Computed values

B2GP-PLYP-D3(BJ)//ωB97X-D3(BJ) run on the gas-phase dissociative electron attachment e⁻ + SeMe2 → SeMe⁻ + CH3 (remark: not checked against measurements) finished: 0 K thermochemical threshold energy = 0.89 eV
ωB97M-V//ωB97X-D3(BJ) run on gas-phase dissociative electron attachment e⁻ + RhCp(CO)(PF3) → Rh(CO)(PF3)⁻ + Cp (remark: not checked against measurements) finished: 0 K thermochemical threshold energy = 1.67 eV
B2GP-PLYP-D3(BJ)//ωB97X-D3(BJ) run on dissociative electron capture by gaseous C2F5COF to give CF3CFCFO⁻ and atomic fluorine, parent molecule: pentafluoropropionyl fluoride (remark: not checked against measurements) finished: 0 K thermochemical threshold energy = 1.48 eV
ωB97M-V//ωB97X-D3(BJ) run on the gas-phase dissociative electron attachment e⁻ + SiCl3(OSiMe3) → SiCl3 + OSiMe3⁻ (remark: not checked against measurements) finished: 0 K thermochemical threshold energy = 3.03 eV